Calculated properties

crystal & space group & system & theory & result \\
\hline
monoclinic ZnPt$_8$La$_3$ & Cm, No. 8 & neutral platinum-on-lanthanum antisite (next to 1 La, 12 Pt and 3 Zn), 36-atom cell, from the pure elements & r2SCAN meta-GGA & formation energy 2.8 eV \\
phi-In$_2$Ag & I4/mcm, No. 140 & yttrium substituting for silver, 25% Y & DFT-LDA & density of states within about 0.4 eV of the Fermi level 0.432 states/eV per atom \\
triclinic Pb$_3$MgTe$_3$Se & P1, No. 1 & - & MACE-MPA-0 (machine-learned potential) & volume 32 Å³/atom \\
rhombohedral ZrLa$_2$CaO$_6$ & R3, No. 146 & cerium substituting for lanthanum (site 2 of 2), 1 in 6 & r²SCAN+SOC & net spin moment of the cell 0.988 μB; largest spin moment on one atom 0.958 μB; largest orbital moment on one atom, in size 0.173 μB \\